transition-state theory on rev-vdW-DF2//r2SCAN+rVV10 (no better than guessing on published processes) gives the initial uptake of (diisopropylamino)silane after the inhibitor butanethiol (100 Pa; a full layer wherever it stays) on uncovered Cu(111) compared with a SiOCH surrogate, methylated amorphous SiO2 carrying 2.8 Si-bound CH3 and 1.4 OH per nm² (p_precursor = 10 Pa) (remark: this method missed its lab check on sticking probabilities; first steps on ideal surfaces, not a film's selectivity; one patch of a glass that a learned potential made; the slab may have a lower form; this approach missed its lab check on selectivity; uptake on Cu(111) is rough) a lg of the substrate-to-substrate uptake rate ratio, Cu(111) divided by SiOCH, T = 150 °C of -38.7 and a lg of the substrate-to-substrate uptake rate ratio, Cu(111) divided by SiOCH, T = 250 °C of -31.0.